{"compound": "CsW3Br3Cl4", "space_group": "P-31c", "method": "r2SCAN+U+rVV10 shifted to the HSE06 gap", "RI (long-wavelength limit)": 2.18, "optical dielectric constant": 4.76, "refractive index n (λ = 589 nm)": 2.29, "birefringence Δn at long wavelengths": 0.023, "birefringence Δn at 589 nm": 0.028, "νd": 15}